Simulation summary

r2SCAN+rVV10 predicts that non-crystalline Si0.58B0.21Ca0.21O1.045N0.427 (remark: a learned potential made the glass) has a vibrational specific heat (harmonic, T = 100 K) of 0.258 kJ/(kg K), a vibrational specific heat (harmonic, T = 150 K) of 0.410 kJ/(kg K), a vibrational specific heat (harmonic, T = 200 K) of 0.539 kJ/(kg K), a vibrational specific heat (harmonic, T = 250 K) of 0.648 kJ/(kg K), a vibrational specific heat (harmonic, T = 300 K) of 0.739 kJ/(kg K) and a vibrational specific heat (harmonic, T = 400 K) of 0.878 kJ/(kg K).
r2SCAN+rVV10 predicts that non-crystalline 48.5BaO–21.2Al2O3–30.3HfO2 (mol%) (remark: a learned potential made the glass) has a vibrational specific heat (harmonic, T = 500 K) of 0.409 kJ/(kg K) and a vibrational specific heat (harmonic, T = 600 K) of 0.422 kJ/(kg K).
r2SCAN+rVV10 gives amorphous In40Zn40Ga10Sn10 oxide (remark: a learned potential made the glass) a vibrational specific heat (harmonic, T = 100 K) of 0.189 kJ/(kg K), a vibrational specific heat (harmonic, T = 150 K) of 0.272 kJ/(kg K), a vibrational specific heat (harmonic, T = 200 K) of 0.335 kJ/(kg K), a vibrational specific heat (harmonic, T = 250 K) of 0.381 kJ/(kg K), a vibrational specific heat (harmonic, T = 300 K) of 0.413 kJ/(kg K) and a vibrational specific heat (harmonic, T = 400 K) of 0.453 kJ/(kg K).
r2SCAN+rVV10 predicts that amorphous Si80Ca20 oxynitride with 52% N (remark: a learned potential made the glass) has a vibrational specific heat (harmonic, T = 500 K) of 0.930 kJ/(kg K) and a vibrational specific heat (harmonic, T = 600 K) of 0.989 kJ/(kg K).
r2SCAN+rVV10 gives non-crystalline Ge23As9Se68 (remark: a learned potential made the glass) a vibrational specific heat (harmonic, T = 100 K) of 0.218 kJ/(kg K), a vibrational specific heat (harmonic, T = 150 K) of 0.262 kJ/(kg K), a vibrational specific heat (harmonic, T = 200 K) of 0.285 kJ/(kg K), a vibrational specific heat (harmonic, T = 250 K) of 0.298 kJ/(kg K), a vibrational specific heat (harmonic, T = 300 K) of 0.305 kJ/(kg K) and a vibrational specific heat (harmonic, T = 400 K) of 0.313 kJ/(kg K).
r2SCAN meta-GGA gives a-Cu64La23Ti13 (remark: a learned potential made the glass) a vibrational specific heat (harmonic, T = 500 K) of 0.312 kJ/(kg K) and a vibrational specific heat (harmonic, T = 600 K) of 0.313 kJ/(kg K).
r2SCAN+rVV10 gives amorphous Ge35Sb26Se39 (remark: a learned potential made the glass) a vibrational specific heat (harmonic, T = 100 K) of 0.205 kJ/(kg K), a vibrational specific heat (harmonic, T = 150 K) of 0.241 kJ/(kg K), a vibrational specific heat (harmonic, T = 200 K) of 0.258 kJ/(kg K), a vibrational specific heat (harmonic, T = 250 K) of 0.266 kJ/(kg K), a vibrational specific heat (harmonic, T = 300 K) of 0.271 kJ/(kg K) and a vibrational specific heat (harmonic, T = 400 K) of 0.277 kJ/(kg K).
r2SCAN+rVV10 predicts that non-crystalline As30Sb24Te26Se20 (remark: a learned potential made the glass) has a vibrational specific heat (harmonic, T = 500 K) of 0.245 kJ/(kg K) and a vibrational specific heat (harmonic, T = 600 K) of 0.246 kJ/(kg K).
r2SCAN+rVV10 predicts that non-crystalline 62TiO2–27GeO2–11ZrO2 (mol%) (remark: a learned potential made the glass) has a vibrational specific heat (harmonic, T = 500 K) of 0.715 kJ/(kg K) and a vibrational specific heat (harmonic, T = 600 K) of 0.743 kJ/(kg K).
r2SCAN+rVV10 gives non-crystalline 16.3Bi2O3–8.1TiO2–75.6TeO2 (mol%) (remark: a learned potential made the glass) a vibrational specific heat (harmonic, T = 100 K) of 0.168 kJ/(kg K), a vibrational specific heat (harmonic, T = 150 K) of 0.226 kJ/(kg K), a vibrational specific heat (harmonic, T = 200 K) of 0.270 kJ/(kg K), a vibrational specific heat (harmonic, T = 250 K) of 0.301 kJ/(kg K), a vibrational specific heat (harmonic, T = 300 K) of 0.324 kJ/(kg K) and a vibrational specific heat (harmonic, T = 400 K) of 0.354 kJ/(kg K).
r2SCAN+rVV10 predicts that non-crystalline 72.3ZnO–21.3WO3–6.4In2O3 (mol%) (remark: a learned potential made the glass) has a vibrational specific heat (harmonic, T = 500 K) of 0.467 kJ/(kg K) and a vibrational specific heat (harmonic, T = 600 K) of 0.481 kJ/(kg K).
r2SCAN+rVV10 predicts that non-crystalline Ge28Te45S17Se10 (remark: a learned potential made the glass) has a vibrational specific heat (harmonic, T = 500 K) of 0.268 kJ/(kg K) and a vibrational specific heat (harmonic, T = 600 K) of 0.270 kJ/(kg K).
r2SCAN+rVV10 gives non-crystalline 74SiO2–26SrO (mol%) (remark: a learned potential made the glass) a vibrational specific heat (harmonic, T = 500 K) of 0.776 kJ/(kg K) and a vibrational specific heat (harmonic, T = 600 K) of 0.821 kJ/(kg K).
r2SCAN+rVV10 predicts that amorphous Si63Ba37 oxide (remark: a learned potential made the glass) has a vibrational specific heat (harmonic, T = 100 K) of 0.218 kJ/(kg K), a vibrational specific heat (harmonic, T = 150 K) of 0.303 kJ/(kg K), a vibrational specific heat (harmonic, T = 200 K) of 0.370 kJ/(kg K), a vibrational specific heat (harmonic, T = 250 K) of 0.424 kJ/(kg K), a vibrational specific heat (harmonic, T = 300 K) of 0.468 kJ/(kg K) and a vibrational specific heat (harmonic, T = 400 K) of 0.534 kJ/(kg K).
r2SCAN+rVV10 predicts that non-crystalline 74SiO2–15.6Al2O3–10.4TiO2 (mol%) (remark: a learned potential made the glass) has a vibrational specific heat (harmonic, T = 100 K) of 0.262 kJ/(kg K), a vibrational specific heat (harmonic, T = 150 K) of 0.415 kJ/(kg K), a vibrational specific heat (harmonic, T = 200 K) of 0.543 kJ/(kg K), a vibrational specific heat (harmonic, T = 250 K) of 0.650 kJ/(kg K), a vibrational specific heat (harmonic, T = 300 K) of 0.739 kJ/(kg K) and a vibrational specific heat (harmonic, T = 400 K) of 0.872 kJ/(kg K).
r2SCAN+rVV10 gives non-crystalline 60.1SnO2–25.2Ga2O3–14.7In2O3 (mol%) (remark: a learned potential made the glass) a vibrational specific heat (harmonic, T = 500 K) of 0.473 kJ/(kg K) and a vibrational specific heat (harmonic, T = 600 K) of 0.489 kJ/(kg K).